1. SrCa4S5 [C2/m], (010) surface, 8.1 Å film: r2SCAN valence band maximum below the vacuum level 4.61 eV